Calculated properties

compound, case, theory, remark, result
chd adsorbed on Ru(0001) precovered with 11.8 H per nm², "1.02 nm² cell, chd: 1,3-cyclohexadiene", rev-vdW-DF2, -, net Bader charge on the adsorbate -0.29 e; work function change on adsorption -0.83 eV; highest harmonic wavenumber of the adsorbate 3007 cm-1
SiHI2 adsorbed on Ru/Si-terminated CsCl-type RuSi(110) precovered with 14.4 Si per nm², 0.97 nm² cell, rev-vdW-DF2, -, net Bader charge on the adsorbate -0.25 e; work function change on adsorption 0.45 eV; highest harmonic wavenumber of the adsorbate 2114 cm-1
"SiMe3Cl adsorbed on fluorinated wurtzite ZnO(0001), with 5.6 bridging F per nm²", "adsorbed as the whole molecule, 0.92 per square nanometre", r2SCAN+rVV10, "the slab has an unscreened polarization field; at best metastable, as a reacted form is lower in r2SCAN+rVV10; a bond of the surface opens", net Bader charge on the adsorbate 0.08 e; vacuum level shift on adsorption -1.15 eV
SiI₂N(CH₃)₂(ads) on Mo₅Si₃(110) with Si termination, -, rev-vdW-DF2, "some starts fell apart, so it may be short-lived", net Bader charge on the adsorbate -0.30 e; work function change on adsorption (one adsorbate per 1.01 nm²) -0.20 eV; highest harmonic wavenumber of the adsorbate 3041 cm-1
Al(dmap)(CH3) adsorbed on Al/Ni-terminated NiAl(110) precovered with 3.2 Al(CH3) per nm², "0.94 nm² cell, dmap: 1-dimethylamino-2-propoxide", rev-vdW-DF2, -, net Bader charge on the adsorbate 0.28 e; work function change on adsorption -1.05 eV; highest harmonic wavenumber of the adsorbate 3077 cm-1
Ni(CO)4 adsorbed on Ni/Si-terminated NiSi(111) precovered with 4.3 I per nm², 1.16 nm² cell, rev-vdW-DF2, -, net Bader charge on the adsorbate -0.05 e; work function change on adsorption 0.02 eV; highest harmonic wavenumber of the adsorbate 2098 cm-1
Co(acac)3 adsorbed on Co/Si-terminated CoSi(100) precovered with 1.3 acac per nm², "1.56 nm² cell, acac: acetylacetonate", rev-vdW-DF2, -, net Bader charge on the adsorbate -0.03 e; work function change on adsorption -0.21 eV; highest harmonic wavenumber of the adsorbate 3115 cm-1
RuF₅ adsorbed on the CH₃CH(CH₂)CH₃-precovered Al-terminated RuAl(100) surface (2.8 CH₃CH(CH₂)CH₃/nm²), in-plane cell area 1.07 nm², rev-vdW-DF2, it may split as it lands, net Bader charge on the adsorbate -3.00 e; work function change on adsorption 1.44 eV; highest harmonic wavenumber of the adsorbate 555 cm-1
Co(CH₂CHCH)(CO)₃ on Co/Si-terminated CoSi₂(110), -, rev-vdW-DF2, -, net Bader charge on the adsorbate -1.99 e; work function change on adsorption (one adsorbate per 1.62 nm²) -0.18 eV; highest harmonic wavenumber of the adsorbate 3050 cm-1
HCl on the Si-terminated IrSi(011) surface (axes b < a < c) with a precoverage of 12.7 F per nm², in-plane cell area 1.57 nm², rev-vdW-DF2, the surface itself rearranges; the layer rearranges into a lower form than its reference; the layer has a lower arrangement that the search missed; the search may have missed a lower arrangement of the layer; may include a further rebuilding of the surface; the layer is metastable, net Bader charge on the adsorbate 0.01 e; work function change on adsorption 0.15 eV; highest harmonic wavenumber of the adsorbate 2841 cm-1
Ti(CH₃)Cl₃ adsorbed on the CH₃CH(CH₂)CH₃-precovered Al-terminated Al₃Ti(110) surface (3.6 CH₃CH(CH₂)CH₃/nm²), in-plane cell area 1.4 nm², rev-vdW-DF2, -, net Bader charge on the adsorbate -0.11 e; work function change on adsorption 0.08 eV; highest harmonic wavenumber of the adsorbate 3020 cm-1
"hydroxylated MgO(111) carrying 13.1 bridging OH per square nanometre, with adsorbed HBr", "adsorbed as the whole molecule, 1.09 per square nanometre", r2SCAN+rVV10, "at best metastable, as a reacted form is lower in r2SCAN+rVV10", net Bader charge on the adsorbate 0.00 e; vacuum level shift on adsorption -0.22 eV
Ti(CH3)Cp adsorbed on Si/Ti-terminated C54-TiSi2(131) (axes a < b < c), -, rev-vdW-DF2, -, net Bader charge on the adsorbate 0.22 e; work function change on adsorption (one adsorbate per 1.11 nm²) -0.51 eV; highest harmonic wavenumber of the adsorbate 3148 cm-1
CH3CCHCCH3 adsorbed on Al-terminated Ni2Al3(10-11), -, rev-vdW-DF2, -, net Bader charge on the adsorbate -2.28 e; work function change on adsorption (one adsorbate per 1.21 nm²) -0.21 eV; highest harmonic wavenumber of the adsorbate 2957 cm-1
HF adsorbed on the silicon-terminated (112) face of tetragonal WSi₂ already covered with 14.5 fluorine atoms per square nanometer, in-plane cell area 1.24 nm², rev-vdW-DF2, the surface itself rearranges; the layer rearranges into a lower form than its reference; the layer has a lower arrangement that the search missed; may include a further rebuilding of the surface, net Bader charge on the adsorbate 0.00 e; work function change on adsorption -0.12 eV; highest harmonic wavenumber of the adsorbate 3759 cm-1
atomic Ir adsorbed on Al/Ir-terminated IrAl(110) precovered with 5.9 Al(CH3) per nm², in-plane cell area 1.02 nm², rev-vdW-DF2, -, net Bader charge on the adsorbate -2.69 e; work function change on adsorption 0.49 eV; highest harmonic wavenumber of the adsorbate 141 cm-1
"MeOH adsorbed on AlN(10-10), with one OH on each top Al and one H on each top N", "coverage 1.08 per nm², intact", r2SCAN+rVV10, "the surface is metastable, as it has a lower form", net Bader charge on the adsorbate -0.01 e; vacuum level shift on adsorption -0.19 eV
"Zr(NMe2)4 adsorbed on Si(100)-(2×1), with one NH2 and one H on each dimer, and every NH2 on the same side of the row", "adsorbed as the whole molecule, 0.85 per square nanometre", r2SCAN+rVV10, -, net Bader charge on the adsorbate 0.00 e; vacuum level shift on adsorption 0.23 eV
cyclic fragment cyclo[CCCH₂CCHCHCHCH] adsorbed at the Al/Cu-terminated (101) facet of θ-CuAl₂, -, rev-vdW-DF2, -, net Bader charge on the adsorbate -2.00 e; work function change on adsorption (one adsorbate per 1.41 nm²) -0.41 eV; highest harmonic wavenumber of the adsorbate 3054 cm-1
"Ni(PF₃)* on Si-precovered Ni-terminated δ-Ni₂Si(100) (cell axes ordered b < a < c, 15.3 Si per nm²)", in-plane cell area 1.05 nm², rev-vdW-DF2, -, net Bader charge on the adsorbate -0.51 e; work function change on adsorption 0.17 eV; highest harmonic wavenumber of the adsorbate 828 cm-1
Ta((CH3)3CN) adsorbed on Al-terminated Al3Ta(110) precovered with 17.2 Al per nm², 1.4 nm² cell, rev-vdW-DF2, "the surface itself rearranges; the layer rearranges into a higher form than its reference, and a lower one may exist; an adsorbed state may be short-lived", net Bader charge on the adsorbate -2.13 e; work function change on adsorption -0.71 eV; highest harmonic wavenumber of the adsorbate 3006 cm-1
"CH4 adsorbed on hydroxylated monoclinic ZrO2(001), with 7.5 bridging OH per nm²", "coverage 0.93 per nm², intact", r2SCAN+rVV10, -, net Bader charge on the adsorbate 0.00 e; vacuum level shift on adsorption -0.07 eV
Mo((CH3)3CN)2Cl2 adsorbed on Mo(110) precovered with 2.3 (CH3)3CN per nm², 1.75 nm² cell, rev-vdW-DF2, it may split as it lands, net Bader charge on the adsorbate -1.84 e; work function change on adsorption -0.45 eV; highest harmonic wavenumber of the adsorbate 3074 cm-1
"CH₄ adsorption on GaAs(110) bearing Ga–OH and As–H terminations, one per top atom", "adsorbed as the whole molecule, 0.74 per square nanometre", r2SCAN+rVV10, "the surface is metastable, as it has a lower form", net Bader charge on the adsorbate 0.00 e; vacuum level shift on adsorption -0.07 eV
SiH₃(NiPr₂) on free-standing single-layer h-BN, "adsorbed as the whole molecule, 0.74 per square nanometre", r2SCAN+rVV10, -, net Bader charge on the adsorbate -0.01 e; vacuum level shift on adsorption 0.33 eV
AlH(CH3)2 adsorbed on Al/Rh-terminated RhAl(110) precovered with 3.0 PF3 per nm², 1.01 nm² cell, rev-vdW-DF2, -, net Bader charge on the adsorbate 0.36 e; work function change on adsorption -0.03 eV; highest harmonic wavenumber of the adsorbate 3018 cm-1
RhCp(CO)2 adsorbed on Rh(211) precovered with 7.3 CO per nm², in-plane cell area 1.78 nm², rev-vdW-DF2, -, net Bader charge on the adsorbate -0.18 e; work function change on adsorption -0.54 eV; highest harmonic wavenumber of the adsorbate 3127 cm-1
Si2Cl6 adsorbed on Si-terminated tetragonal MoSi2(112) precovered with 3.0 (Cp) per nm², in-plane cell area 1.65 nm², rev-vdW-DF2, the search may have missed a lower arrangement of the layer, net Bader charge on the adsorbate -0.02 e; work function change on adsorption -0.10 eV; highest harmonic wavenumber of the adsorbate 594 cm-1
cyclo[CCHCH2CHCCHCH2CH] adsorbed on Pt(111), -, rev-vdW-DF2, -, net Bader charge on the adsorbate -0.01 e; work function change on adsorption (one adsorbate per 1.29 nm²) -1.19 eV; highest harmonic wavenumber of the adsorbate 2984 cm-1
"Hf(NEtMe)4 adsorbed on hydroxylated rutile SnO2(110), with 4.7 terminal OH and 4.7 bridging OH per nm²", "adsorbed as the whole molecule, 0.58 per square nanometre", r2SCAN+rVV10, "the gap nearly closes, so it's sensitive to the cell and method; at best metastable, as a reacted form is lower in r2SCAN+rVV10", net Bader charge on the adsorbate 0.47 e; vacuum level shift on adsorption -1.06 eV; magnitude of the adsorbate's Hirshfeld spin moment 0.44 μB
Ir(CH₂CHCH₂)(CO)₃ on CO-precovered Ir(111) (5.6 CO/nm²), in-plane cell area 1.61 nm², rev-vdW-DF2, a bond is so stretched that an adsorbate may be little more than its pieces; a ligand is bound by another atom than usual; an adsorbed state may be short-lived, net Bader charge on the adsorbate -0.35 e; work function change on adsorption -0.46 eV; highest harmonic wavenumber of the adsorbate 3145 cm-1
Si₂Cl₆ adsorbed on the CO-precovered Si-terminated Mo₃Si(110) surface (3.0 CO/nm²), in-plane cell area 1.35 nm², rev-vdW-DF2, -, net Bader charge on the adsorbate -0.04 e; work function change on adsorption -0.45 eV; highest harmonic wavenumber of the adsorbate 588 cm-1